First-principles data

| Crystal | Space group | System | Method | Remark | Result |
|---|---|---|---|---|---|
| Sr5Ge3 | I4/mcm | Sb substitutional on Ge (Sb_Ge) (9-fold site), 1 out of 12 | HISS | - | density of states within about 0.4 eV of the Fermi energy 0.186 states/eV per atom |
| Ba2AuGa3Al4 | P-4m2 | Sr substitutional on Ba (Sr_Ba), 1 out of 8 | r²SCAN+rVV10+SOC | - | density of states within about 0.4 eV of the Fermi energy 0.317 states/eV per atom |
| LaTiO3 | P-1 | - | MS0 | doubtful: the average over energy may be far from the value at the Fermi level itself, and can even change the other way | density of states within about 0.4 eV of the Fermi energy 0.195 states/eV per atom |
| Heusler MnFe2Si | - | Zn substitutional on Mn (Zn_Mn), 25% Zn substitution | DFT-PBEsol | - | density of states within about 0.4 eV of the Fermi energy 0.709 states/eV per atom; DOS spin polarization near E_F 61.32 %; total spin magnetic moment of the cell 7.01 μB; highest spin moment of any atom 2.238 μB |
| La2Rh4Ga3Al | C222 | Hg substitutional on Ga (Hg_Ga) (5-fold site), 1 out of 9 | r²SCAN+D3(BJ)-ATM | - | density of states within about 0.4 eV of the Fermi energy 0.512 states/eV per atom |
| V4Cr3Ga | P4/mmm | neutral Cr monovacancy (v_Cr) (site 1 of 3), 32-atom supercell | TM | - | density of states within about 0.4 eV of the Fermi energy 0.889 states/eV per atom |
| Cs2RbNbOF5 | I4mm | In substitutional on Nb (In_Nb), 1 out of 4 | r²SCAN+SOC | doubtful: a missing or small moment may come from starting with too little spin, or none | density of states within about 0.4 eV of the Fermi energy 0.211 states/eV per atom |
| Y6As3TeS2 | C2/m | neutral As monovacancy (V_As) (site 2 of 2), 36-atom supercell | DFT (LDA) | - | density of states within about 0.4 eV of the Fermi energy 0.380 states/eV per atom |
| Sc5Si3 | P6_3/mcm | In substitutional on Sc (In_Sc) (8-fold site), 1 out of 30 | DFT (LDA) | - | density of states within about 0.4 eV of the Fermi energy 0.713 states/eV per atom |
| Ti4Ta3NbC8 | P-1 | Si substituting for C (site 4 of 4), 1 in 16 | DFT-PBEsol | - | density of states within about 0.4 eV of the Fermi energy 0.319 states/eV per atom |
| SrHf2N3 | Immm | neutral Sr vacancy, 30-atom cell | rev-vdW-DF2 | - | density of states within about 0.4 eV of the Fermi energy 0.221 states/eV per atom |
| HfTiSb | P4/nmm | Sn substitutional on Sb (Sn_Sb), 1 out of 8 | hybrid DFT (HSE06) | - | density of states within about 0.4 eV of the Fermi energy 0.450 states/eV per atom |
| Ta2NbV2N5 | P3m1 | W substitutional on vanadium (W_V) (site 1 of 2), 1 out of 8 | TM | - | density of states within about 0.4 eV of the Fermi energy 0.116 states/eV per atom |
| TiW6 | R-3m | neutral W-on-Ti antisite, 28-atom cell | r²SCAN+SOC | - | density of states within about 0.4 eV of the Fermi energy 0.390 states/eV per atom |
| Sn2SeSTe2 | Pm | - | r²SCAN+rVV10 | - | density of states within about 0.4 eV of the Fermi energy 0.241 states/eV per atom; energy of mixing ΔE_mix (reference states: SnSTe and SnSeTe, both in space group P21/m) 1.589 meV atom⁻¹ |
| La6Au3Cd2Cu10Sn9 | C2 | middle pair | DFT (r2SCAN) | - | density of states within about 0.4 eV of the Fermi energy 0.400 states/eV per atom |
| CoAgCu | C2/m | neutral Cu-on-Co antisite, 36-atom cell | DFT-PBEsol | - | density of states within about 0.4 eV of the Fermi energy 0.772 states/eV per atom; DOS spin polarization near E_F -53.74 %; total spin magnetic moment of the cell 17.34 μB; highest spin moment of any atom 1.630 μB |
| HfV2B6 | P-31m | - | DFT-PBEsol | - | density of states within about 0.4 eV of the Fermi energy 0.406 states/eV per atom |
| V5Se4 | I4/m | - | BEEF-vdW | - | density of states within about 0.4 eV of the Fermi energy 0.786 states/eV per atom |
| TiNb2Cu | P4mm | Mo substitutional on Ti (Mo_Ti), 1 out of 8 | hybrid DFT (HSE06) | - | density of states within about 0.4 eV of the Fermi energy 0.736 states/eV per atom |
| V2AuS4 | Imm2 | - | DFT (r2SCAN) | - | density of states within about 0.4 eV of the Fermi energy 0.597 states/eV per atom |
| SrZn3Sb3 | R-3 | Pb substitutional on Sb (Pb_Sb), 1 out of 12 | DFT (r2SCAN) | - | density of states within about 0.4 eV of the Fermi energy 0.342 states/eV per atom |
| SrPd2Ga | Pmmn | - | DFT (r2SCAN) | - | density of states within about 0.4 eV of the Fermi energy 0.331 states/eV per atom |
| Y4ZnN3 | P6_3/mmc | neutral Zn monovacancy (V_Zn), 48-atom supercell | r²SCAN+D3(BJ) | - | density of states within about 0.4 eV of the Fermi energy 0.383 states/eV per atom |